LaYO₃(11-20) surface (space group P3m1), 3.8-Å-thick slab | PBE | VBM depth below vacuum 4.45 eV